* orthorhombic CdAlON (Pmc21, No. 26): DFT-r2SCAN formation energy per atom -1.5 eV atom⁻¹
* orthorhombic manganese vanadium oxide MnVO4 (Cmcm, No. 63), temperature: 300: DFT-HSE06 four-phonon scattering rate normalized to the total rate for heat-carrying phonons at room temperature (BTE at the HSE06 level) 6.1 %, cutoff MFP giving half of the total lattice thermal conductivity at room temperature by the BTE with the HSE06 hybrid functional 24.7 nm
* hexagonal rhodium tin boride Rh6Sn4B(10-11) surface (P63/mmc, No. 194): DFT-r2SCAN surface energy σ 1.5 J m-2
* cubic Ca-Bi compound CaBi3 (Pm-3m, No. 221): r2SCAN+rVV10 D_calc 9.18 g/cm^3, energy relative to the most stable decomposition products 56 meV atom⁻¹, atomization energy per atom 2.89 eV atom⁻¹, N(E_F) 0.40 per eV per atom
* Ni6O7 (P-1): DFT-r2SCAN (remark: the magnetic order is undecided) maximum atomic magnetic moment μ_max 1.58 μB, magnetization 0.00 T, FM stabilisation energy against the most favourable competing order -93 meV per magnetic atom
* trigonal Gd3As2Te (P-3m1, No. 164), temperature: 300, mass of: As, mass: 127.6: Boltzmann equation in r2SCAN, with As's mass set to 127.6 (remark: without scattering by electrons or spins; metallic, and in good metals electrons carry most of the heat; the lattice part leaves out scattering by electrons, so may be too high) average lattice thermal conductivity at room temperature (BTE, r2SCAN) with the atomic mass of one element changed 11.93 W/(m·K), maximum directional κ_L at room temperature from the r2SCAN phonon Boltzmann transport equation with one element's mass modified 12.58 W/(m·K), lowest directional κ_L at room temperature (r2SCAN, phonon BTE, mass of one element altered) 10.63 W/(m·K), κ_L,max/κ_L,min at room temperature (r²SCAN, BTE, mass of one element modified) 1.18, direction-averaged κ_L at room temperature without isotope scattering (r2SCAN phonon BTE, modified atomic mass for one element) 12.54 W/(m·K), a-axis lattice thermal conductivity κ_lat at room temperature with mass substitution on one element (r2SCAN, phonon BTE) 12.58 W/(m·K)
* monoclinic potassium mercury chloride KHg2Cl5 (P21/m, No. 11): r2SCAN+rVV10 volume 27 Å3/atom
* orthorhombic copper tantalum sulfide CuTaS3 (Pnma, No. 62): DFT-r2SCAN κ_ph,a (300 K, r2SCAN BTE) 3.82 W/(m·K), lattice thermal cond. κ_latt ∥ b (T = 300 K, r2SCAN, Boltzmann eq.) 15.08 W/(m·K), phonon thermal conductivity along the c axis at room temperature from r2SCAN Boltzmann transport calculations 3.95 W/(m·K), phonon mean free path at which the normalized cumulative κ_L reaches 0.5 (BTE with r2SCAN, T = 300 K) 97.3 nm, isotope-pure κ_ph at room temperature, averaged over directions (BTE, r2SCAN) 7.65 W/(m·K), 4-phonon to total scattering rate ratio for heat-carrying modes (phonon BTE, r2SCAN, 300 K) 5.6 %